First-principles data

C5H12Cl2N4OZn [P-1], at 1.5 GPa / rVV10 / min. optical phonon freq. at Γ (imag. as negative) 43.91 1/cm
HfAu2 [I4/mmm], at 3 GPa / SevenNet-l3i5 (machine-learned potential) / min. optical phonon freq. at Γ (imag. as negative) 89.07 1/cm
ZrW2Se8 [P-3m1] / GFN1-xTB (tight binding) / min. optical phonon freq. at Γ (imag. as negative) 32.83 1/cm
nickel disilicide [Fm-3m], +0.75% biaxial strain in the (001) plane / WC / min. optical phonon freq. at Γ (imag. as negative) 307.4 1/cm
Cu2PbSeS2 [Cc] / DFT (r2SCAN) / min. optical phonon freq. at Γ (imag. as negative) 38.25 1/cm
NbMnNiAl [F-43m] / DFT-PBEsol / min. optical phonon freq. at Γ (imag. as negative) 218.3 1/cm
RbMnS2 [I-4m2] / PET-OMat-S (machine-learned potential) (remark: not the ground state) / min. optical phonon freq. at Γ (imag. as negative) 75.10 1/cm
Sr2MgPBi [P4/mmm] / PET-MAD-S 1.6 (machine-learned potential) / min. optical phonon freq. at Γ (imag. as negative) -106.3 1/cm